Computed values

Task: estimate the r2SCAN + SOC result for BiAu2Rb4P (Amm2, #38).
Answer: r2SCAN-calculated gap including spin-orbit effects 1.18 eV